Computed values

| Crystal | Space group | Method | Result | measured |
|---|---|---|---|---|
| RbBeCl$_3$ | #144 | r²SCAN+rVV10 | formation energy from the elements -2.0 eV per atom | - |
| rock-salt europium sulfide | - | r²SCAN+D3 | maximum on-site magnetic moment 6.78 μ_B; magnetisation μ$_{0M}$ 1.64 T; Fermi-level spin polarization magnitude 83 %; lowest energy among non-FM spin configurations, referenced to FM 27 meV per magnetic atom | saturation magnetisation = 1.558 T (0 K) |
| Rb$_3$ScBr$_6$ | #14 | GGA-PBE | computed VBM–CBM gap 3.3 eV | - |
| Ba$_3$Si$_8$ | #155 | r²SCAN | magnetic moment 0.0 μB per atom | - |
| niobium dioxide (NbO$_2$) | #88 | r²SCAN | high-frequency dielectric constant ε$_∞$ (r2SCAN) 10.92 | NbO2 (low-temperature tetragonal, I41/a): electronic permittivity = 7.4 (along c, 298 K, IR reflectance oscillator fit) |
| Ti5Sn2S12 | C2/m | r²SCAN | magnetic moment 0.0 μB per atom | - |
| LiIr$_3$ | #194 | r²SCAN | modulus of rigidity (G) 117 GPa; Young's modulus 296 GPa | - |
| AuSc4Te2 | I4/mcm | GGA-PBE | V/N 24 Å³/atom | - |
| Y2Th2GeTe5 | P2/m | r²SCAN+rVV10 | formation energy from the elements -1.4 eV per atom | - |
| ordered Mg$_2$Cd$_{0.5}$Zn$_{0.5}$N$_2$ | #24 | r²SCAN | magnetic moment 0.0 μB per atom | - |
| Mn(BF$_4$)F | #2 | r²SCAN+U | computed direct band gap 5.48 eV | - |
| ordered Ni$_2$Al$_2$Sn$_{0.5}$Si$_{0.5}$ | #156 | GGA-PBE | cohesive energy per atom 4.54 eV per atom; DOS(E$_F$) 0.26 per eV per atom | - |